Calculated properties

gas-phase dissociation InMe3(NH3) → InMe2(NH3) + CH3 by B2GP-PLYP-D3(BJ)//ωB97X-D3(BJ) (remark: not checked against measurements) => bond dissociation energy D_0 2.78 eV
gas-phase dissociation AsMe2(SMe) → AsMe(SMe) + CH3 by r2SCAN-D4//ωB97X-D3(BJ) (remark: not checked against measurements) => bond dissociation energy D_0 2.31 eV
the gas-phase dissociation LaBr2(NH2) → LaBr(NH2) + Br by r2SCAN-D4//ωB97X-D3(BJ) (remark: not checked against measurements) => bond dissociation energy D_0 4.77 eV
removal of AsH₃ from gaseous AlH(AsH₃) to leave AlH by CCSD(T)//ωB97X-D3(BJ) (remark: not checked against measurements; the neutral has a lower form) => bond dissociation energy D_0 0.15 eV
RhH₂F → RhHF + H (gas phase) by PBE0-D3(BJ)//ωB97X-D3(BJ) (remark: not checked against measurements; a species has a lower, rearranged form) => bond dissociation energy D_0 2.65 eV
gas-phase dissociation GaHMeCl → GaHMe + Cl by PBE0-D3(BJ)//ωB97X-D3(BJ) (remark: not checked against measurements) => bond dissociation energy D_0 4.59 eV
removal of NH₃ from gaseous GaCl₃(NH₃) to leave GaCl₃ by CCSD(T)//ωB97X-D3(BJ) (remark: not checked against measurements) => bond dissociation energy D_0 1.32 eV
the gas-phase dissociation VCl → V + Cl by CCSD(T)//ωB97X-D3(BJ) (remark: not checked against measurements; a ground state's spin is unsure) => bond dissociation energy D_0 4.14 eV
gas-phase dissociation TeHPh → TeH + Ph by r2SCAN-D4//ωB97X-D3(BJ) (remark: not checked against measurements) => bond dissociation energy D_0 2.45 eV
the gas-phase dissociation Et2S → CH3CHSCH2CH3 + H, parent molecule: diethyl sulfide by PBE0-D3(BJ)//ωB97X-D3(BJ) (remark: not checked against measurements) => bond dissociation energy D_0 3.72 eV
gas-phase dissociation HfCp2Cl2 → HfCp2Cl + Cl by r2SCAN-D4//ωB97X-D3(BJ) (remark: not checked against measurements) => bond dissociation energy D_0 4.60 eV
gas-phase dissociation InH2(OSiMe3) → InH2 + OSiMe3 by PBE0-D3(BJ)//ωB97X-D3(BJ) (remark: not checked against measurements) => bond dissociation energy D_0 3.94 eV
gas-phase dissociation c-Si6H12 → H11Si6 (SMILES [SiH]1[SiH2][SiH2][SiH2][SiH2][SiH2]1) + H, parent molecule: cyclohexasilane by ωB97M-V//ωB97X-D3(BJ) (remark: not checked against measurements) => bond dissociation energy D_0 3.64 eV
gas-phase dissociation Mo(EtCp)(CO) → Mo(CO) + EtCp by PBE0-D3(BJ)//ωB97X-D3(BJ) (remark: not checked against measurements) => bond dissociation energy D_0 3.98 eV
gas-phase dissociation BCl2(NHtBu) → BCl2 + NHtBu by PBE0-D3(BJ)//ωB97X-D3(BJ) (remark: not checked against measurements) => bond dissociation energy D_0 5.40 eV
removal of H₂O from gaseous GaCl₃(OH₂) to leave GaCl₃ by PBE0-D3(BJ)//ωB97X-D3(BJ) (remark: not checked against measurements) => bond dissociation energy D_0 0.77 eV
gas-phase dissociation MoCp2(OMe) → MoCp(OMe) + Cp by PBE0-D3(BJ)//ωB97X-D3(BJ) (remark: not checked against measurements) => bond dissociation energy D_0 3.11 eV
gas-phase dissociation ZrCp(NMe2)3 → ZrCp(NMe2)2 + NMe2 by ωB97M-V//ωB97X-D3(BJ) (remark: not checked against measurements) => bond dissociation energy D_0 3.54 eV
the gas-phase dissociation SbH2(NCO) → SbH2 + NCO by r2SCAN-D4//ωB97X-D3(BJ) (remark: not checked against measurements) => bond dissociation energy D_0 3.05 eV
MoBr₂(CO)₂ → MoBr(CO)₂ + Br (gas phase) by ωB97M-V//ωB97X-D3(BJ) (remark: not checked against measurements; a ground state's spin is unsure) => bond dissociation energy D_0 3.33 eV
SF₅Cl → SF₅ + Cl (gas phase) by ωB97M-V//ωB97X-D3(BJ) (remark: not checked against measurements) => bond dissociation energy D_0 2.50 eV
gas-phase dissociation GeH3(OtBu) → GeH3 + OtBu by PBE0-D3(BJ)//ωB97X-D3(BJ) (remark: not checked against measurements) => bond dissociation energy D_0 3.54 eV
gas-phase dissociation Ga(NEt2)3 → Ga(NEt2)2 + NEt2 by ωB97M-V//ωB97X-D3(BJ) (remark: not checked against measurements) => bond dissociation energy D_0 3.18 eV
C₂Cl₄ → CCl₂CCl + Cl (gas phase), parent molecule: tetrachloroethylene by r2SCAN-D4//ωB97X-D3(BJ) (remark: not checked against measurements) => bond dissociation energy D_0 3.65 eV